Ar at the Σ3 (112)[1-10] symmetric tilt grain boundary in bcc Mo, most stable site, one solute atom per 0.73 nm² by DFT-r2SCAN => shortest Ar-Mo distance from the solute 2.48 Å, Bader charge of the Ar solute -0.28 e, Voronoi volume of the Ar solute 17.0 Å³